Calculated properties

Zn2MgTe3(110) surface in C2221, 11.8 Å film
functional: HISS
ionization potential: 6.41 eV

MgCu2In2S5 in Cm, (010) surface, 3.9 Å film
functional: DFT (PBEsol)
ionization potential: 5.29 eV

SnLa2I2 in P-3m1, free-standing 2D crystal, 1 layer
functional: r2SCAN+D3(BJ)
ionization potential: 4.63 eV

Mg2Cd2S3Te in P3m1, (11-20) surface, 8.4 Å film
functional: vdW-DF2
ionization potential: 5.79 eV

barytocalcite CaBaC2O6(010) surface, 10.4 Å film
functional: DFT (r2SCAN)
ionization potential: 6.28 eV

ZnO (zinc oxide) in Pbca, (010)-oriented surface, 9.6 Å film
functional: hybrid DFT (HSE06)
ionization potential: 6.85 eV
experiment: ZnO (P63mc): ionisation energy = 7.7 eV (hole-blocking layer, quoted as HOMO level)

Na3Sr3Sb2Bi(10-10) surface in P-62m, 14.2 Å film
functional: hybrid DFT (HSE06)
ionization potential: 3.02 eV

Pb2CaTe3, (010) thin film, about 10 Å thick
functional: HISS
ionization potential: 4.87 eV